Calculated properties

Within GGA-PBEsol, the (11-20) surface of Pd2AsTe in P-6m2 (6.0 Å film) is found to have a density of states within about 0.2 eV of the Fermi energy of 0.546 states/eV per atom.